Simulation summary

r2SCAN predicts that a (100)-oriented surface of Heusler GaTiNi₂ [#225] (terminated by a half layer of Ni, with TiGa beneath) has a specific surface energy of 2.46 J/m².